First-principles data

ordered Mg$_{0.8}$Zn$_{0.2}$S (#87)
functional: r2SCAN+rVV10
energy of formation: -1.49 eV per atom

B2 H1 Mo1 Se1 Ti4 (#140)
functional: DFT-PBEsol
shear modulus: 144 GPa
Young's modulus: 347 GPa